First-principles data

MoRuBe in Ima2
functional: r2SCAN+rVV10
calculated Eg: 0.0 eV

indium germanate (In₂Ge₂O₇) in P2₁/c
functional: r2SCAN meta-GGA
K0: 136 GPa

Al₂BiAs in I-42d
functional: r2SCAN's bands fitted to HSE06's (with spin-orbit coupling)
HSE06+SOC band gap of the bands used: 1.08 eV

In₂BiSb in I-42d
functional: r2SCAN+rVV10
K0: 42 GPa